Calculated properties

Task: estimate the PBEsol+U+SOC result for a Br atom occupying a Cl lattice site (6-fold site) in Suzuki-type Li₆FeCl₈ (x_Br = 6.25%) (remark: doubtful: the cells may be in different spin or electronic states, so their differences needn't come from the stated change).
Answer: magnitude of the largest atomic orbital magnetic moment 0.110 μ_B